Compound & Symmetry & Theory & Result \\
\hline
Y3Pt4In4 & Immm & r2SCAN meta-GGA & width of hyperbolic range 0.00 eV; mean interband ε2 from 800 to 2500 nm 44 \\
Li6AsS5At & P1 & r2SCAN meta-GGA & electron density of states mass 0.35 m_e; effective density of conduction states at 300 K 5.2e+18 per cm³; distance to the next conduction band 2.57 eV; hole mass 2.1 m_e; hole density of states mass 2.8 m_e; effective density of valence states at 300 K 1.2e+20 per cm³ \\